compound	case	method	remark	result
clean (111) surface of germanium in its 2×2 adatom reconstruction	reaction SiH3CH3(g) → SiH2CH3* + H* (dissociative adsorption; SiH2CH3 goes to the Ge rest atom and H to the Ge adatom) at an adatom and the nearest rest atom (bare Ge and bare Ge), A = 1.66 nm² per surface cell	transition-state theory on r²SCAN+rVV10	this method missed its lab check on barriers; a lower path may exist	decadic logarithm of the rate per available site in 1/s, from the gas phase over the barrier, at 1 Torr and 300 °C -2.9; decadic logarithm of the rate per available site in 1/s, from the gas phase over the barrier, at 1 Torr and 400 °C -2.2; decadic logarithm of the rate per available site in 1/s, from the gas phase over the barrier, at 1 Torr and 500 °C -1.7; log10 k_ads→TS (k in s⁻¹) at 300 °C 4.9; log10 k_ads→TS (k in s⁻¹) at 400 °C 5.8; log10 k_ads→TS (k in s⁻¹) at 500 °C 6.4
GaN(10-10) with full NH2 coverage of the surface Ga sites and full H coverage of the surface N sites (one per site)	reaction N-GaMe2* + H → N-GaMe(CH2)* + H2 (hydrogen abstraction by a radical; following N-H* + GaMe3 → N-GaMe2* + CH4; the grafted Ga is bonded to one N and one NH2 of the surface), A = 0.99 nm² per surface cell	transition-state theory on ωB97M-V//r²SCAN+rVV10	not checked against measurements	decadic logarithm of the rate per available site in 1/s, from the gas phase over the barrier, at 1 Torr and 100 °C 0.8; decadic logarithm of the rate per available site in 1/s, from the gas phase over the barrier, at 1 Torr and 200 °C 1.7; decadic logarithm of the rate per available site in 1/s, from the gas phase over the barrier, at 1 Torr and 300 °C 2.3; decadic logarithm of the rate per available site in 1/s, from the gas phase over the barrier, at 1 Torr and 400 °C 2.7
aminated monoclinic HfO2(001), with 3.8 bridging NH2 and 3.8 bridging OH per nm²	etch step *Hf + *OH + HF(g) → *Hf-F + H2O(g) (HF turning OH into H2O), 1.06 nm² cell	transition-state theory on HSE06-D3(BJ)//r²SCAN+rVV10	not checked against measurements; the products lie above the transition state; the surface is metastable, as it has a lower form	log10 of the rate in s⁻¹ at which a free site reacts over the barrier with the gas at 1 Torr, 250 °C 4.9; log10 of the rate in s⁻¹ at which a free site reacts over the barrier with the gas at 1 Torr, 600 °C 3.7; log10 k_ads→TS (s⁻¹) at 25 °C, adsorbed state as reactant 10.9; log10 k_ads→TS (s⁻¹) at 250 °C, adsorbed state as reactant 11.3; log10 k_ads→TS (s⁻¹) at 600 °C, adsorbed state as reactant 11.5
clean Si(001)-(2×1) surface with one C substituted just below the reaction site	reaction PH3(g) → PH2* + H* (dissociative adsorption) at the two atoms of one dimer (bare Si and bare Si), A = 2.36 nm² per surface cell	transition-state theory on HSE06-D3(BJ)//r²SCAN+rVV10	r2SCAN+rVV10 missed its lab check on barriers	decadic logarithm of the rate per available site in 1/s, from the gas phase over the barrier, at 1 Torr and 1000 °C 4.7
(101) surface of α-cristobalite SiO2 with a single-silanol density of 4.9 nm⁻²	etch step (*O)SiF3 + CF4(g) → *OCF3 + SiF4(g) (CF4 breaking the last Si-O back bond; once the site has reacted with 2 HF), simulation cell of 1.63 nm²	transition-state theory on r²SCAN+rVV10	this method missed its lab check on barriers	log base 10 of the number of barrier crossings per second per open site from the gas at 25 °C and 1 Torr -46.0; log base 10 of the number of barrier crossings per second per open site from the gas at 250 °C and 1 Torr -26.2; log base 10 of the number of barrier crossings per second per open site from the gas at 600 °C and 1 Torr -15.5; log10 of the elementary-step rate constant in s⁻¹ from the adsorbed state at T = 25 °C -39.2; log10 of the elementary-step rate constant in s⁻¹ from the adsorbed state at T = 250 °C -18.1; log10 of the elementary-step rate constant in s⁻¹ from the adsorbed state at T = 600 °C -6.8
silicon (100) surface in the 2×1 reconstruction with one chlorine atom at each end of every dimer	etch step (*O)(*Si)(*SiCl)SiCl + HCl(g) → (*O)(*SiCl)SiCl2 + *SiH (HCl breaking the Si-Si back bond; O inserted in one of its back bonds), simulation cell of 1.18 nm²	transition-state theory on HSE06-D3(BJ)//r²SCAN+rVV10	r2SCAN+rVV10 missed its lab check on barriers; a lower path may exist	log base 10 of the number of barrier crossings per second per open site from the gas at 25 °C and 1 Torr -27.7; log base 10 of the number of barrier crossings per second per open site from the gas at 250 °C and 1 Torr -14.4; log base 10 of the number of barrier crossings per second per open site from the gas at 600 °C and 1 Torr -7.2; log10 of the elementary-step rate constant in s⁻¹ from the adsorbed state at T = 25 °C -21.8; log10 of the elementary-step rate constant in s⁻¹ from the adsorbed state at T = 250 °C -7.7
H-covered Si0.75Ge0.25(001)-2×1, strained to the lattice of Si (−1.0%)	reaction SiH4(g) + H* → SiH3* + H2(g) (exchange with a surface group; the molecule's Si atom gives one of its own H atoms to the leaving group, and takes the surface's) at a surface Si atom, 2.36 nm² cell	transition-state theory on ωB97M-V//r²SCAN+rVV10	not checked against measurements; one random arrangement of the alloy	decadic logarithm of the rate per available site in 1/s, from the gas phase over the barrier, at 1 Torr and 400 °C -12.0; decadic logarithm of the rate per available site in 1/s, from the gas phase over the barrier, at 1 Torr and 600 °C -8.1; decadic logarithm of the rate per available site in 1/s, from the gas phase over the barrier, at 1 Torr and 800 °C -5.5; decadic logarithm of the rate per available site in 1/s, from the gas phase over the barrier, at 1 Torr and 1000 °C -3.8; log10 k_ads→TS (k in s⁻¹) at 400 °C -5.0; log10 k_ads→TS (k in s⁻¹) at 600 °C -0.8
fluorinated (10-10)-oriented wurtzite ZnO, fluorine areal density 11.9×10¹⁴ cm⁻²	ligand transfer F* + SnCl4 → Cl* + SnFCl3, which hands Cl to a top Zn atom (originally bonded to 4 F and 1 O), surface area of 1.34 nm² per cell	transition-state theory on ωB97M-V//r²SCAN+rVV10	r2SCAN+rVV10 missed its lab check on barriers; a higher saddle may lie on the way; much of the barrier may be the way back from a partly reacted state; the products lie above the transition state; the surface is metastable, as it has a lower form	log10 of the rate in s⁻¹ at which a free site reacts over the barrier with the gas at 1 Torr, 150 °C 3.9; log10 of the rate in s⁻¹ at which a free site reacts over the barrier with the gas at 1 Torr, 250 °C 3.2; log10 of the rate in s⁻¹ at which a free site reacts over the barrier with the gas at 1 Torr, 350 °C 2.8; log10 k_ads→TS (s⁻¹) at 150 °C, adsorbed state as reactant 5.8; log10 k_ads→TS (s⁻¹) at 250 °C, adsorbed state as reactant 7.1; log10 k_ads→TS (s⁻¹) at 350 °C, adsorbed state as reactant 8.0